First-principles data

Cleavage along a (10-10) plane doped with Al at Ta sites in TaN (P-6m2) (WC prototype, Al coverage 2.95 nm⁻², i.e. 1 Al per 4 primitive in-plane cells, charge-neutral supercell, cut through an interplanar gap of 1.70 Å, one face N-terminated and the other Ta-terminated) was studied in PBEsol on rescaled r2SCAN geometries (remark: not checked against measurements; may be of another magnetic state), where its change in unrelaxed cleavage energy per Al atom with respect to the pristine crystal equals -2.51 eV, its critical stress σ_c for rigid cleavage, estimated at the r²SCAN peak-stress opening equals 50.2 GPa and its peak traction change Δσ_max/σ_max,0 relative to the pure crystal (estimated at the r²SCAN peak opening) equals -20.3 %. Within r²SCAN, cleavage along a (111) plane doped with Al at Si sites in CoSi2 (Fm-3m) (fluorite-type structure, 2.05 Al per nm² (1 per 4 primitive surface cells), charge-neutral cell, cleaved between atomic planes 1.53 Å apart, Si-terminated on both sides) (remark: not checked against measurements) is found to have a change in unrelaxed cleavage energy per Al atom with respect to the pristine crystal of 0.12 eV, an ideal cleavage strength (rigid separation) of 29.9 GPa and a relative change in maximum cleavage stress compared with the pristine crystal of -2.9 %.